orthorhombic Ni2AuCu (Cmmm) was studied in PBEsol, where its V/N equals 12.4 Å3/atom.
Within PBEsol, CoAl2 (Cmcm) is found to have a bulk modulus K of 149 GPa.
Within optB86b-vdW, AuLi2Zn (F-43m) is found to have a density of electronic states g(E) within roughly 0.2 eV on either side of the Fermi level of 0.331 states/eV per atom and an average band velocity magnitude at E_F of 9.128 10⁵ m/s.
Within LDA, tetragonal Sr2CoAuN (P4/mmm) is found to have a formation energy of -0.76 eV/atom.
Within PBEsol, rhombohedral Tl2SrPbBr6 (R3) is found to have a V/N of 37.5 Å3/atom.
Within PBEsol, rhombohedral Al5As4Sb (R3m) (same cell size and shape as Ga5As4Sb) (remark: without LO-TO splitting) is found to have a highest optical phonon frequency at Γ of 383 cm-1.
triclinic In2Se5S (P1) ([001] axis strained uniaxially by +2%) was studied in r2SCAN+D3(BJ), where its theoretical min. direct gap equals 0.923 eV.
Within r²SCAN, orthorhombic In2Ga4AlP7 (Imm2) is found to have a V/N of 21.8 Å3/atom.